At the PET-MAD-S 1.6 (machine-learned potential) level, rutile-type palladium difluoride (No. 136) (starting from orthorhombic Pnnm) shows an energy relative to the rutile structure of 0.00 meV/atom.
According to r²SCAN, plumbic oxide (No. 141) has an energy relative to the rutile structure of 77.40 meV/atom.
At the RPA@r2SCAN level, dibismuth tetroxide (No. 136) (Imma input geometry) shows an energy relative to the rutile structure of -0.51 meV/atom.
According to SevenNet-0 (machine-learned potential), tantalum(IV) oxide (No. 225) has an energy relative to the rutile structure of 215.9 meV/atom.